compound & symmetry & system & experimental value & method & remark & result \\
\hline
Co₃AgN & Pm3̄m & - & - & DFT (r2SCAN) & - & ρ$_{calc}$ 8.90 g cm⁻³; decomposition energy (negative if stable) 107 meV/atom; cohesion energy 4.26 eV atom⁻¹; N(E$_{F}$) 0.32 per eV per atom \\
tetragonal CuCd$_{2}$InS$_{4}$ & I-4, No. 82 & - & - & hybrid DFT (HSE06) & - & net magnetization 0.0 Bohr magnetons per atom \\
LaTi7O16 & Immm & - & - & r2SCANh & - & net magnetization 0.0 Bohr magnetons per atom \\
Mg2GaSbN4 & Pmn21 & - & - & hybrid DFT (HSE06) & - & net magnetization 0.0 Bohr magnetons per atom \\
monoclinic GdScGe$_{2}$O$_{7}$ & C2, No. 5 & - & - & DFT (r2SCAN) & the magnetic order is undecided & net magnetization 0.6 Bohr magnetons per atom \\
rhombohedral CuFeO$_{3}$ & R-3, No. 148 & - & - & r2SCAN+U+rVV10 & - & ΔE$_{f}$ -1.1 eV atom⁻¹ \\
triclinic tin(II) thiocyanate & P-1, No. 2 & - & - & r2SCAN+rVV10 & - & ρ$_{calc}$ 2.86 g cm⁻³; decomposition energy (negative if stable) 360 meV/atom; cohesion energy 4.82 eV atom⁻¹ \\
tetragonal GaTi$_{8}$N$_{4}$ & I4/m, No. 87 & fluorine in an interstitial position (F$_{i}$) & - & DFT (r2SCAN) & - & F–host binding energy for a single guest atom 2.78 eV; lattice volume expansion due to a single fluorine interstitial 8.3 Å^3; change in total cell magnetisation on addition of one fluorine atom 0.00 Bohr magnetons \\
orthorhombic lithium cyanide & Pnma, No. 62 & - & formation enthalpy -121 kJ/mol & DFT (r2SCAN) & - & ΔE$_{f}$ -0.3 eV atom⁻¹ \\
orthorhombic Sc$_{3}$BO$_{6}$ & Cmc2$_{1}$, No. 36 & - & - & r2SCAN+rVV10 & - & bulk modulus B$_{0}$ 184 GPa \\
rhombohedral Cd$_{4}$ZnTe$_{5}$ & R3m, No. 160 & - & - & DD-r2SCANH with spin-orbit coupling & - & E$_{g}$^dir − E$_{g}$ (DD-r2SCANH) 0.00 eV \\
Pd2Sb & Cmc21 & - & - & r2SCAN+rVV10 & - & net magnetization 0.0 Bohr magnetons per atom \\
orthorhombic K$_{2}$AgNbS$_{4}$ & Fddd, No. 70 & - & - & hybrid DFT (HSE06) & - & calculated energy band gap 3.1 eV \\
Sc5S7 & C2/m & (001) surface & - & r2SCAN+rVV10 & - & γ$_{surf}$ 0.7 J/m2 \\
monoclinic Cu$_{2}$HgIn$_{2}$S$_{5}$ & Cm, No. 8 & - & - & DFT (r2SCAN) & - & bulk modulus B$_{0}$ 69 GPa \\
orthorhombic NiPdTe & Pnma, No. 62 & - & - & DFT (PBEsol) & - & shear modulus of elasticity 45 GPa; Young modulus 121 GPa \\
cubic Mn$_{2}$VGe(100) surface & Fm-3m, No. 225 & - & - & DFT (r2SCAN) & - & γ$_{surf}$ 1.5 J/m2 \\
orthorhombic CdGaON & Pca2$_{1}$, No. 29 & - & - & hybrid DFT (HSE06) & - & calculated lowest direct bandgap 1.67 eV; ρ$_{calc}$ 6.56 g cm⁻³; decomposition energy (negative if stable) 114 meV/atom \\
Zr4Cu2N & Fd-3m & - & - & DFT (r2SCAN) & the magnetic order is undecided & largest local moment 0.11 Bohr magnetons; saturation magnetization 0.11 T; modulus of the electron spin polarization P(E$_{F}$) 20 % \\
tetragonal MnSn$_{4}$Se$_{5}$ & I4, No. 79 & - & - & hybrid DFT (HSE06) & - & calculated lowest direct bandgap 0.93 eV \\
monoclinic CuC$_{6}$O$_{4}$N$_{6}$H$_{4}$(001) surface & C2/m, No. 12 & - & - & r2SCAN+rVV10 & - & γ$_{surf}$ 0.2 J/m2 \\
ilmenite sodium antimonate(0001) surface & R-3, No. 148 & - & - & r2SCAN+rVV10 & - & IP 5.6 eV \\
trigonal Y$_{2}$CI$_{2}$ & P-3m1, No. 164 & - & - & the RPA on parting layers (on PBEsol's orbitals, with r2SCAN+rVV10's spacing and relaxation) & - & RPA interlayer binding energy 11.1 meV Å⁻² \\
triclinic Gd$_{7}$Ti$_{8}$O$_{26}$ & P1, No. 1 & - & - & r2SCAN+U & - & surface oxygen vacancy formation energy 4.18 eV \\